[GGA-PBEsol] Sn3Se2Te in P-3m1, #164, point defect Sb_Te, 1 in 4: substitution energy = 0.7 eV
[WC] cubic InN, point defect Si_N, 1 in 16 (remark: doubtful: it includes the strain energy of another functional's geometry): substitution energy = 2.9 eV
[GGA-PBEsol] CdSnSb2 in I-42d, Al substituting for Cd, under +0.75% of biaxial strain in the (001) plane, 1 in 8: substitution energy = 0.1 eV
[DFT-LDA] ZnCd2MgS2O2 in Amm2, #38, point defect Cl_S (next to 2 Zn), 1 in 8 (remark: doubtful: it includes the strain energy of another functional's geometry): substitution energy = 0.3 eV
[r²SCAN] Al6TiPt2 in C2/m, #12, point defect Zn_Al (4-fold site), 1 in 24 (remark: doubtful: it includes the strain energy of another functional's geometry): substitution energy = 0.8 eV
[WC] w-BN, point defect Al_B, 1 in 24 (remark: doubtful: it includes the strain energy of another functional's geometry): substitution energy = 2.2 eV
[GGA-PBE] Be2SiGeAs4 in I-4, #82, point defect Ga_Si, 1 in 5: substitution energy = 0.1 eV
[PBEsol+D3(BJ)] beta-GaSe in P63/mmc, I substituting for Se, under +2.4% of biaxial strain in the (0001) plane, 1 in 16 (remark: doubtful: it includes the strain energy of another functional's geometry): substitution energy = 0.6 eV
[r²SCAN] HfZrN2 in R-3m, Mo substituting for Zr, 1 in 7: substitution energy = 3.1 eV
[PET-MAD-S 1.6 (machine-learned potential)] Mg2AsI in P3m1, #156, point defect Au_Mg (3-fold site), under -0.75% of biaxial strain in the (0001) plane (on the ordered crystal's own axes), 1 in 18: substitution energy = 2.0 eV
[r²SCAN] NbSiC2 in P3m1, #156, point defect W_Nb (site 1 of 2), 1 in 8: substitution energy = 0.8 eV
[DFT-LDA] BeTeO4 in I-4, #82, point defect Au_Be, 1 in 5 (remark: doubtful: it includes the strain energy of another functional's geometry): substitution energy = 7.3 eV
[MACE-MPA-0 (machine-learned potential)] Zr3HfO8 in I-42m, #121, point defect Nb_Zr (site 1 of 2), 1 in 12: substitution energy = 2.1 eV
[MACE-MPA-0+D3(BJ) (machine-learned potential)] Mo3WS6Se2 in Pmm2, #25, point defect Bi_Se, 1 in 4: substitution energy = 1.7 eV
[GGA-PBEsol] ThGa2 in P6/mmm, Y substituting for Th, 1 in 8: substitution energy = -0.1 eV
[r²SCAN] Sn3Ge4Si3 in Cm, #8, point defect P_Si (site 2 of 3), 1 in 9 (remark: doubtful: the k-mesh, or the interpolation on it, may be too coarse): substitution energy = 0.0 eV